Simulation summary

Y5Sc4In4(101) slab in I4/m, 13.2 Å film | LDA | density of electronic states g(E) within roughly 0.2 eV on either side of the Fermi level: 1.278 states/eV per atom
Fe7Ga3 in C2/m, (100) surface, 12.7 Å film | BEEF-vdW | density of electronic states g(E) within roughly 0.2 eV on either side of the Fermi level: 0.655 states/eV per atom | spin polarisation near the Fermi level: -50.84 % | largest on-site spin moment: 2.686 μB
VGaO2 in R-3m, (11-20) surface, 6.9 Å film | r²SCAN+rVV10 | density of electronic states g(E) within roughly 0.2 eV on either side of the Fermi level: 0.519 states/eV per atom
Ru2GeSn(110) slab in P4/mmm, 8.7 Å film | r2SCAN | density of electronic states g(E) within roughly 0.2 eV on either side of the Fermi level: 0.516 states/eV per atom
PdAu2Cu2Zn2, slab cut parallel to the (001) plane, about 12 Å thick (on the ordered crystal's own axes), with Cd for the outermost Au | PBEsol (remark: doubtful) | density of electronic states g(E) within roughly 0.2 eV on either side of the Fermi level: 0.382 states/eV per atom
Hf2RuGe2(100) slab in P4/mbm, 6.4 Å film | MS-PBEl | density of electronic states g(E) within roughly 0.2 eV on either side of the Fermi level: 0.655 states/eV per atom
Zr2InN(11-20) slab in R-3m, 8.1 Å film | HSE12s | density of electronic states g(E) within roughly 0.2 eV on either side of the Fermi level: 0.497 states/eV per atom
NbWMo4(100) slab in Cmm2, 6.3 Å film | mBEEF | density of electronic states g(E) within roughly 0.2 eV on either side of the Fermi level: 0.946 states/eV per atom
Ti4In2C in I41/amd, (001) surface, 12.7 Å film | PBEsol | density of electronic states g(E) within roughly 0.2 eV on either side of the Fermi level: 1.000 states/eV per atom
Sc3HfC2S2(11-20) slab in P3m1, 5.1 Å film | HSE06 (remark: doubtful) | density of electronic states g(E) within roughly 0.2 eV on either side of the Fermi level: 0.294 states/eV per atom
NbRu3Ge2(101) slab in P4/mmm, 11.4 Å film | HSE06 | density of electronic states g(E) within roughly 0.2 eV on either side of the Fermi level: 0.348 states/eV per atom
Ca2GaSi in Amm2, (010) surface, 6.6 Å film | vdW-DF-cx | density of electronic states g(E) within roughly 0.2 eV on either side of the Fermi level: 0.593 states/eV per atom
Hf4CoAg in P4/mmm, (110) surface, 6.7 Å film | r2SCAN | density of electronic states g(E) within roughly 0.2 eV on either side of the Fermi level: 0.965 states/eV per atom | spin polarisation near the Fermi level: 17.47 % | largest on-site spin moment: 1.335 μB
BaPd2InGe(100) slab in P4/nmm, 4.5 Å film | HSEsol | density of electronic states g(E) within roughly 0.2 eV on either side of the Fermi level: 0.367 states/eV per atom
Ta2CN(11-20) slab in P-6m2, 6.0 Å film | PBEsol | density of electronic states g(E) within roughly 0.2 eV on either side of the Fermi level: 0.648 states/eV per atom
TaMo4S10 in Cm, free-standing 2D crystal, 2 layers | HSE06+D3(BJ) | density of electronic states g(E) within roughly 0.2 eV on either side of the Fermi level: 0.162 states/eV per atom
SrRuRhSi2 in I-4m2 | PBEsol | density of electronic states g(E) within roughly 0.2 eV on either side of the Fermi level: 0.446 states/eV per atom | shear modulus (VRH average): 73.63 GPa | modulus of elasticity (Hill average): 178.0 GPa | single-crystal elastic constant C11: 228.3 GPa | single-crystal elastic constant C12: 94.15 GPa | single-crystal elastic constant C13: 55.02 GPa
Ir3Rh2 in I4/mmm | r2SCAN | density of electronic states g(E) within roughly 0.2 eV on either side of the Fermi level: 1.027 states/eV per atom
MgSc5Ni4(110) slab in P4/mmm, 8.9 Å film | HSE06 | density of electronic states g(E) within roughly 0.2 eV on either side of the Fermi level: 0.520 states/eV per atom
SrPd4Si4, slab cut parallel to the (100) plane, about 8 Å thick (on the ordered crystal's own axes), with Ni for the outermost Pd | PBEsol | density of electronic states g(E) within roughly 0.2 eV on either side of the Fermi level: 0.338 states/eV per atom
Mg2Rh(110) slab in I4/mmm, 11.2 Å film | WC (remark: doubtful) | density of electronic states g(E) within roughly 0.2 eV on either side of the Fermi level: 0.466 states/eV per atom
PtPd3Au2 in P4/mmm | HSE06 | density of electronic states g(E) within roughly 0.2 eV on either side of the Fermi level: 0.800 states/eV per atom
Fe4Pt4Ni(110) slab in I4/mmm, 11.4 Å film | LDA | density of electronic states g(E) within roughly 0.2 eV on either side of the Fermi level: 1.067 states/eV per atom | spin polarisation near the Fermi level: -57.39 % | largest on-site spin moment: 3.111 μB
Ag2CuSnTe4 in I-42m | BEEF-vdW | density of electronic states g(E) within roughly 0.2 eV on either side of the Fermi level: 0.465 states/eV per atom